formula, case, method, remark, ⁶⁷Zn quadrupole coupling constant (C_Q) [MHz]
a-InGaZnO4 (cooling rate 270 K/ps), "Zn atom (bonded to 4 O at 1.93 to 1.97 Å), no defects, quench #1", HSE06 on r2SCAN geometries, such values missed their lab check; a learned potential made the glass, 16.8